First-principles data

At the PBEsol level, the band of the Si-N stretch of NH2 bonded to Si (mixed with the motion of the slab's own bonds; 2 modes per cell) at the reacting site after the step N-H* + RuCp2 → N-Ru(C5H5)* + CpH on β-Si3N4(0001) (NH2: 6.0 nm⁻², NH: 6.0 nm⁻²) (1.5 nm² cell) (remark: the product may have lower forms) shows a mean length of the stretching bonds of 1.717 Å.
At the PBEsol level, the band of the antisymmetric C-H stretch of CH3 bonded to Al (4 modes per cell) at the reacting site after the step O-SiMe3* + AlMe3 → O-AlMe2* + SiMe4 (earlier: SiMe3(NMe2) binds at O-H and loses NMe2 as HNMe2) on α-cristobalite SiO2(101) with 4.9 single silanols per nm² (1.6 nm² cell) (remark: the product may have lower forms) shows a mean length of the stretching bonds of 1.107 Å.